Compound	Symmetry	System	Method	Remark	Result
TiCr2	Fd-3m	Cu substituting for Cr, 1 in 16	BLYP	-	electronic density of states near the Fermi level (within about 0.4 eV) 0.916 states/eV per atom
NbPtRh2	P4/mmm, #123	-	HSE12	-	electronic density of states near the Fermi level (within about 0.4 eV) 0.437 states/eV per atom
IrLa2Pd3Sn4	C222, #21	indium atom occupying a palladium lattice site (4-fold site), 1 of 9 replaced	r²SCAN+rVV10	-	electronic density of states near the Fermi level (within about 0.4 eV) 0.526 states/eV per atom
Mo2Se8VW	P3m1, #156	-	rVV10	-	electronic density of states near the Fermi level (within about 0.4 eV) 0.171 states/eV per atom; spin polarisation near the Fermi level -24.88 %; max. atomic spin moment m_s 0.925 μ_B
Cu2Ga3Sc3	Cmcm, #63	lutetium atom occupying a scandium lattice site (next to 4 Cu, 7 Ga and 4 Sc), 1 of 18 replaced	r²SCAN+SOC	-	electronic density of states near the Fermi level (within about 0.4 eV) 0.558 states/eV per atom
Ta2Au	I4/mcm	-	r2SCAN	-	electronic density of states near the Fermi level (within about 0.4 eV) 0.752 states/eV per atom
Sc2HfIn3	P4/mmm	neutral Hf-on-In antisite (next to 4 Hf, 4 In and 4 Sc), 24-atom cell	HSE06	-	electronic density of states near the Fermi level (within about 0.4 eV) 0.656 states/eV per atom
CuHf3Zn8	Cm, #8	neutral vacant zinc site (site 1 of 4), supercell of 36 atoms	PBEsol	doubtful: it relaxed to a cell whose proportions differ from the given one's by over 8%	electronic density of states near the Fermi level (within about 0.4 eV) 0.600 states/eV per atom
HfN4TaZr2	P-6m2, #187	neutral zirconium-on-hafnium antisite defect, supercell of 32 atoms	r2SCAN	-	electronic density of states near the Fermi level (within about 0.4 eV) 0.316 states/eV per atom
Sr4MgIn3	R-3m	-	r2SCAN	-	electronic density of states near the Fermi level (within about 0.4 eV) 0.573 states/eV per atom
TaSiC2	R3m	neutral Ta-on-Si antisite, 28-atom cell	LAK	-	electronic density of states near the Fermi level (within about 0.4 eV) 0.292 states/eV per atom
Bi2CoHf3ScZr2	Ama2, #40	-	EV93	-	electronic density of states near the Fermi level (within about 0.4 eV) 0.876 states/eV per atom
CuGe2Hf	P4/nmm, #129	-	HISS	-	electronic density of states near the Fermi level (within about 0.4 eV) 0.284 states/eV per atom
HfS2Se2Ta	P3m1, #156	tellurium atom occupying a sulfur lattice site (next to 3 Hf), 1 of 8 replaced	optB88-vdW	-	electronic density of states near the Fermi level (within about 0.4 eV) 0.370 states/eV per atom
CuFe3Pt4	P4/mmm, #123	-	LDA	-	electronic density of states near the Fermi level (within about 0.4 eV) 0.893 states/eV per atom; spin polarisation near the Fermi level -11.11 %; max. atomic spin moment m_s 2.731 μ_B
cubic Laves phase Co2Ti	-	gold atom occupying a cobalt lattice site, 1 of 16 replaced	HISS	-	electronic density of states near the Fermi level (within about 0.4 eV) 0.427 states/eV per atom; spin polarisation near the Fermi level -11.53 %; max. atomic spin moment m_s 1.859 μ_B
CoGe2 (cobalt digermanide)	Fm-3m, #225	-	SOGGA11	-	electronic density of states near the Fermi level (within about 0.4 eV) 0.566 states/eV per atom
AlPt2	Pnma, #62	-	PBEsol	-	electronic density of states near the Fermi level (within about 0.4 eV) 0.368 states/eV per atom; arithmetic mean of the Voigt and Reuss shear moduli 67.58 GPa; Hill Young's modulus E_H 184.6 GPa; Poisson's ratio (Voigt–Reuss–Hill average) 0.366; polycrystalline longitudinal sound velocity 4.471 km/s; polycrystalline transverse sound velocity 2.056 km/s
Sr2AuZn3	Fmmm	-	vdW-DF2	-	electronic density of states near the Fermi level (within about 0.4 eV) 0.622 states/eV per atom
cubic palladium diselenide	-	hafnium atom occupying a palladium lattice site, 1 of 8 replaced	optB88-vdW	-	electronic density of states near the Fermi level (within about 0.4 eV) 0.627 states/eV per atom
S4Se3SiY8	R-3m, #166	-	rMS-RPBEl	-	electronic density of states near the Fermi level (within about 0.4 eV) 0.362 states/eV per atom
AgTiVZr3	I4/mmm, #139	-	WC	doubtful	electronic density of states near the Fermi level (within about 0.4 eV) 1.238 states/eV per atom; spin polarisation near the Fermi level -6.02 %; max. atomic spin moment m_s 1.184 μ_B
5H-AlCaSi	P-6m2, #187	germanium atom occupying a silicon lattice site (site 3 of 3), 1 of 20 replaced	HSE06	-	electronic density of states near the Fermi level (within about 0.4 eV) 0.259 states/eV per atom
ordered YAs0.75Sb0.25	Cmmm, #65	neutral vacant yttrium site (next to 4 As and 2 Sb), supercell of 32 atoms	optB88-vdW	-	electronic density of states near the Fermi level (within about 0.4 eV) 0.296 states/eV per atom
FeNiPt2	P4/mmm, #123	cadmium atom occupying a nickel lattice site, dopant: Cd, 12.5%	OFR2	-	electronic density of states near the Fermi level (within about 0.4 eV) 0.824 states/eV per atom; spin polarisation near the Fermi level -55.54 %; total spin magnetic moment of the cell 37.52 μ_B; max. atomic spin moment m_s 3.240 μ_B
Cu4InPd	F-43m, #216	iron atom occupying a copper lattice site, 1 of 16 replaced	PBEsol	-	electronic density of states near the Fermi level (within about 0.4 eV) 0.469 states/eV per atom; spin polarisation near the Fermi level -22.87 %; total spin magnetic moment of the cell 3.209 μ_B; max. atomic spin moment m_s 2.748 μ_B
Ir2PdW	P-6m2, #187	platinum atom occupying a palladium lattice site, (0001)-oriented, in-plane biaxial strain of +0.75%, 1 of 9 sites doped	LAK	-	electronic density of states near the Fermi level (within about 0.4 eV) 0.645 states/eV per atom
A15 AlMo3	-	-	TM	-	electronic density of states near the Fermi level (within about 0.4 eV) 0.454 states/eV per atom
CGe7	Pmm2, #25	phosphorus atom occupying a germanium lattice site (site 2 of 5), dopant: P, 7.14%	PBEsol	-	electronic density of states near the Fermi level (within about 0.4 eV) 0.156 states/eV per atom
AlC2Hf	P4/mmm, #123	-	HSE06	-	electronic density of states near the Fermi level (within about 0.4 eV) 0.454 states/eV per atom
AlNiRh2	P4/mmm, #123	iron atom occupying an aluminum lattice site, 1 of 8 replaced	PBEsol	-	electronic density of states near the Fermi level (within about 0.4 eV) 1.018 states/eV per atom; spin polarisation near the Fermi level -2.18 %; total spin magnetic moment of the cell 4.529 μ_B; max. atomic spin moment m_s 3.165 μ_B
MnPtCo2Ni4B8	Cm	-	PBEsol	-	electronic density of states near the Fermi level (within about 0.4 eV) 0.419 states/eV per atom